{"formula": "hafnium magnesium aluminum oxynitride glass (Hf0.72Mg0.23Al0.05O1.122N0.415)", "xc": "r2SCAN meta-GGA", "remark": "a learned potential made the glass", "dielectric constant κ (static)": 19.3}
{"formula": "Se0.66Sb0.26Sn0.08 glass", "xc": "r2SCAN meta-GGA", "remark": "a learned potential made the glass", "dielectric constant κ (static)": 26.8}